Si–Ge oxidation by H2SO5(aq) in SiGe modeled as the SiH3-GeH3 cluster, 3 further explicit waters, etchant at 1 mol/L, its parts already together, one-step oxidation / LC-ωPBE-D3(BJ)/SMD//B3LYP-D4 (remark: this method missed its lab check) / Gibbs energy of the reactant complex relative to the separated reactants (25 °C) 26.8 kJ/mol / Gibbs energy of the transition state relative to the separated reactants (Si-O forms, Ge-O forms, Si-Ge breaks, O-O breaks and 2 H transfers, 25 °C) 147.8 kJ/mol / Gibbs energy of the product complex relative to the separated reactants (25 °C) -422.6 kJ/mol
the aqueous cleavage of the B-O bond of B(OH)2-OSi(OH)3 (a cluster model of borosilicate glass) by F⁻, 1 further explicit water, etchant at 1 mol/L, associative path / r2SCAN-D4/SMD//B3LYP-D4 (remark: this method missed its lab check; with so few waters the separated reactants lie too high, so the etchant seems too reactive) / Gibbs energy of the reactant complex relative to the separated reactants (25 °C) -41.8 kJ/mol / Gibbs energy of the first transition state relative to the separated reactants (B-F forms, 25 °C) -4.8 kJ/mol / Gibbs energy of the intermediate relative to the separated reactants (adduct, 25 °C) -39.6 kJ/mol / Gibbs energy of the second transition state relative to the separated reactants (B-O breaks, 25 °C) 33.7 kJ/mol / Gibbs energy of the product complex relative to the separated reactants (25 °C) -36.2 kJ/mol